AgCNS (R3m) (+0.5% uniaxial strain along [1-100]) was studied in r²SCAN, where its strain energy per atom equals 0.014 meV atom⁻¹ and its tension-positive uniaxial stress equals 0.039 GPa.

Within r²SCAN, Na₂LaO₆I (R-3) (-2% biaxial strain in the (11-20) plane) is found to have a strain energy per atom of 6.470 meV atom⁻¹ and a ⟨σ∥⟩ (tension positive) of -3.860 GPa.

Within MACE-MPA-0 (machine-learned potential), ordered Mg₀.₂₅Cd₀.₇₅Te (P3m1) (+2% uniaxial strain along [1-100]) is found to have a strain energy per atom of 1.511 meV atom⁻¹ and a tension-positive uniaxial stress of 0.689 GPa.

ScAgZnAl (F-43m) (+3% biaxial strain in the (001) plane) was studied in MACE-MPA-0 (machine-learned potential), where its strain energy per atom equals 6.405 meV atom⁻¹ and its ⟨σ∥⟩ (tension positive) equals 2.108 GPa.

Within HSE, Mn₂CoIn (F-43m) (-1.5% biaxial strain in the (111) plane) (remark: not the ground state; doubtful) is found to have a strain energy per atom of 4.960 meV atom⁻¹ and a ⟨σ∥⟩ (tension positive) of -3.309 GPa.

Mg2Cd3SeTe4 (R3m) (+1.6% biaxial strain in the (10-10) plane) was studied in GGA-PBEsol, where its strain energy per atom equals 3.017 meV atom⁻¹ and its ⟨σ∥⟩ (tension positive) equals 0.926 GPa.

Within PET-MAD-S 1.6 (machine-learned potential), Cs₂PoI₆ (I4/m) (+3% biaxial strain in the (001) plane) is found to have a strain energy per atom of 4.235 meV atom⁻¹ and a ⟨σ∥⟩ (tension positive) of 0.398 GPa.

2H-ScCuO₂ (-3% uniaxial strain along [1-100]) was studied in LDA, where its strain energy per atom equals 6.608 meV atom⁻¹ and its tension-positive uniaxial stress equals -5.736 GPa.

Au₅Sn (R32) (+1.5% uniaxial strain along [0001]) was studied in LDA (remark: doubtful: the k-mesh, or the interpolation on it, may be too coarse), where its strain energy per atom equals 2.031 meV atom⁻¹ and its tension-positive uniaxial stress equals 2.497 GPa.

In₃Al₄P₇ (R3m) (+2.4% uniaxial strain along [1-100]) was studied in r²SCAN, where its strain energy per atom equals 4.586 meV atom⁻¹ and its tension-positive uniaxial stress equals 2.719 GPa.

Ba2Tl2O5 (Ima2) (-2.4% biaxial strain in the (001) plane) was studied in GGA-PBEsol, where its strain energy per atom equals 9.107 meV atom⁻¹ and its ⟨σ∥⟩ (tension positive) equals -3.411 GPa.

Within TM, CsAlSeS (Ama2) (+0.5% uniaxial strain along [001]) is found to have a strain energy per atom of 0.018 meV atom⁻¹ and a tension-positive uniaxial stress of 0.057 GPa.

ScRh₂NiB (P4/mmm) (+3% biaxial strain in the (110) plane, other dimensions held) was studied in MACE-MPA-0 (machine-learned potential), where its strain energy per atom equals 26.38 meV atom⁻¹ and its ⟨σ∥⟩ (tension positive) equals 9.870 GPa.

Within PBEsol+U, K₂Na₂MgZn₃P₄ (Fmm2) (+2% uniaxial strain along [100]) is found to have a strain energy per atom of 1.849 meV atom⁻¹ and a tension-positive uniaxial stress of 1.459 GPa.

Within PET-OMat-S (machine-learned potential), RbBrF₂ (P6₃/mmc) (+0.75% shear strain between [0001] and [1-100]) is found to have a strain energy per atom of -0.002 meV atom⁻¹ and a shear stress component of -0.007 GPa.

Within rVV10, BiSbSeTe₂ (P2/m) (+1.5% uniaxial strain along [010]) is found to have a strain energy per atom of 1.156 meV atom⁻¹ and a tension-positive uniaxial stress of 0.739 GPa.